DFT results

| crystal | case | method | remark | result |
|---|---|---|---|---|
| initially bare cubic TaN(100), then modified (added O: 5.2 per nm²) | recoil ejection of O from the surface, momentum imparted along the outward normal to the topmost atom, O, held to the surface by 2 O-Ta bonds, 0.77 nm² surface cell at 0 K | PBEsol on r2SCAN geometries | not checked against measurements | vertical dissociation energy for removing a neutral oxygen atom at fixed geometry 8.55 eV |
| aminated monoclinic HfO2(001), with 3.8 bridging NH2 and 3.8 bridging OH per nm², then modified (added HCl: 1.9 per nm²) | recoil ejection of Cl from the surface, Cl knocked outward at 0° to the surface normal, starting 0.96 Å below the highest atom, 2 Cl-Hf bonds to the substrate, 1.06 nm² supercell at 0 K | RPBE on r2SCAN geometries | not checked against measurements | vertical dissociation energy for removing a neutral chlorine atom at fixed geometry 4.88 eV |
| bare p(2×2) buckled-dimer (100) surface of germanium modified by adding 15.6 fluorine atoms per square nanometer | recoil ejection of F from the surface, fluorine at the very top of the slab, attached through 1 F–Ge bond, recoiling perpendicularly outward, 0 K, 1.28 nm² cell | HSE06 on r2SCAN geometries | the same calculation in r2SCAN missed its lab check on differences between elements' cohesive energies | vertical dissociation energy for removing a neutral fluorine atom at fixed geometry 4.83 eV |
| Br-modified H-Si(111) (originally one H on each top Si, 2.6 Br/nm² in place of H) | recoil ejection of SiBr from the surface, outward momentum normal to the surface imparted to the entire SiBr moiety, attached via 3 Si–Si bonds with its Si lying 2.25 Å beneath the topmost atom, 1.15 nm² simulation cell, 0 K | r2SCAN | this method missed its lab check on differences between elements' cohesive energies | frozen-geometry removal energy E_rem of neutral SiBr 6.30 eV |
| Si0.5Ge0.5(100)-(2×1), with one H on each dimer atom, then modified (added HCl: 2.4 per nm²) | recoil ejection of H from the surface, kick along the outward normal to the H atom, which has 1 H-Ge bond to the surface and lies 1.84 Å below the highest atom, 1.22 nm² cell at 0 K | r2SCAN+rVV10 on r2SCAN geometries | not checked against measurements | vertical dissociation energy for removing a neutral hydrogen atom at fixed geometry 3.19 eV |
| pristine amorphous Al2O3 surface | recoil ejection of O from the surface, O knocked outward at 0° to the surface normal, starting 0.71 Å below the highest atom, 3 O-Al bonds to the substrate, 1.11 nm² supercell at 0 K | RPBE on r2SCAN geometries | not checked against measurements; a learned potential made the glass | vertical dissociation energy for removing a neutral oxygen atom at fixed geometry 8.35 eV |
| initially bare Cu(110), then modified (added N: 16.7 per nm²) | recoil ejection of N from the surface, kick along the outward normal to the N atom, which has 4 N-Cu bonds to the surface and lies 0.05 Å below the highest atom, 0.72 nm² cell at 0 K | r2SCAN+rVV10 on r2SCAN geometries | the same calculation in r2SCAN missed its lab check on differences between elements' cohesive energies | vertical dissociation energy for removing a neutral nitrogen atom at fixed geometry 5.73 eV |
| monolayer of MoS2, then modified (S replaced by Cl: 2.9 per nm²) | recoil ejection of MoCl from the surface, kick along the outward normal to the group MoCl as a whole with ligands that it shared with its neighbours, which has 4 Mo-S, 1 Mo-Cl and 2 Cl-Mo bonds to the surface and whose Mo lies 1.90 Å below the highest atom, 1.40 nm² cell at 0 K | PBEsol on r2SCAN geometries | not checked against measurements | frozen-geometry removal energy E_rem of neutral MoCl 10.62 eV |
| bare a-InGaZnO4 modified by 2:1 Br-for-O replacement (0.9/nm²) | recoil ejection of ZnBr from the surface, outward-normal kick to the whole ZnBr group incl. shared ligands, 2 Zn-O, 1 Zn-Br and 1 Br-Zn bonds to the surface, Zn 1.53 Å below the highest atom, 1.16 nm² cell, 0 K | r2SCAN | not checked against measurements; a learned potential made the glass | frozen-geometry removal energy E_rem of neutral ZnBr 6.60 eV |
| amorphous SiO2 with 4.1 Si-CH3 per nm² | recoil ejection of Si from the surface, Si knocked outward at 0° to the surface normal, starting 5.60 Å below the highest atom, 4 Si-O bonds to the substrate, 1.45 nm² supercell at 0 K | r2SCAN | not checked against measurements; a learned potential made the glass | vertical dissociation energy for removing a neutral silicon atom at fixed geometry 21.27 eV |
| fluorinated wurtzite ZnO(0001), with 5.6 bridging F per nm² | recoil ejection of O from the surface, kick along the outward normal to the O atom, which has 4 O-Zn bonds to the surface and lies 1.69 Å below the highest atom, 1.08 nm² cell at 0 K | PBEsol on r2SCAN geometries | not checked against measurements | vertical dissociation energy for removing a neutral oxygen atom at fixed geometry 7.08 eV |
| initially adsorbate-free Mo(100) slab with F added at an areal density of 15.2 nm⁻² | recoil ejection of MoF3 from the surface, kick along the outward normal to the group MoF3 as a whole with ligands that it shared with its neighbours, which has 9 Mo-Mo and 3 F-Mo bonds to the surface and whose Mo lies 1.35 Å below the highest atom, 0.79 nm² cell at 0 K | PBEsol on r2SCAN geometries | the same calculation in r2SCAN missed its lab check on differences between elements' cohesive energies | frozen-geometry removal energy E_rem of neutral MoF3 9.49 eV |